At the r²SCAN+D3(BJ) level, CaCdPb (P-62m) (remark: doubtful) shows a density of states within about 0.2 eV of the Fermi level of 0.164 states/eV per atom. At the DFT-r2SCAN level, Li$_{2}$Ba$_{2}$CS (P-6m2, hexagonal) shows a volume of 21.9 Å³ per atom. At the AM05 level, AlSc$_{3}$Y$_{2}$N$_{6}$ (Cm, monoclinic) shows a theoretical smallest direct gap of 0.396 eV. According to TPSS, NiPdP (P-62m, hexagonal) has a volume of 12.4 Å³ per atom.